{"compound": "initially bare β-Si3N4(10-10), after adsorbing 2.3 HCl per nm²", "system": "1.32 nm² cell", "method": "r²SCAN+rVV10", "remark": "a rebuilt layer, which a real surface needn't reach", "shift of the vacuum level from the unmodified surface (against the potential deep in the slab) [eV]": -0.42}
{"compound": "oxidation of the Si–Ge bond in Si(OSiH₃)₂(GeH₃)-GeH₃ (a cluster model of native-oxide-covered SiGe) by aqueous peracetic acid", "system": "multistep oxidation in 1 M etchant with 3 extra explicit solvent waters", "method": "r²SCAN-D4/SMD//B3LYP-D4", "remark": "this method missed its lab check; in ωB97M-V/SMD it lies below a neighboring minimum, so is no barrier from that side", "Gibbs energy of the first transition state relative to the separated reactants (Si-O forms and H transfer, 25 °C) [kJ/mol]": 55.8}